## hexagonal Hf3Sc3CoSb2 (space group P-62m)
HSE06 results
volume: 21.3 Å³ per atom

## orthorhombic Cu3AsTe4 (space group Pmn2_1), +0.75% biaxial strain in the (001) plane
PET-OMat-S (machine-learned potential) results
volume: 27.4 Å³ per atom

## Si2C3 (space group Imma), +0.8% biaxial strain in the (010) plane
optB88-vdW results
remark: doubtful: the k-mesh, or the interpolation on it, may be too coarse
density of states within about 0.2 eV of the Fermi level: 0.215 states/eV per atom

## NaMnSi2O6 pyroxene, no spin
PBEsol results
energy relative to the ferromagnetic start: 1375 meV per Mn atom

## orthorhombic CuNiSbS3 (space group P2_12_12_1), -1% biaxial strain in the (001) plane
PBEsol results
remark: doubtful: the gap is so narrow that the bands may be inverted
mean electron effective mass: 0.40 electron masses

## monoclinic SnSeTe (space group C2/m), -0.5% biaxial strain in the (100) plane
PBEsol results
remark: doubtful: the average over energy may be far from the value at the Fermi level itself, and can even change the other way
density of states within about 0.2 eV of the Fermi level: 0.438 states/eV per atom

## trigonal MgBeZn2Te4 (space group P3m1)
AM05 results
mean electron effective mass: 0.14 electron masses

## monoclinic SnMoS3Se (space group C2/m)
r2SCAN+D3(BJ) results
formation energy: -0.42 eV per atom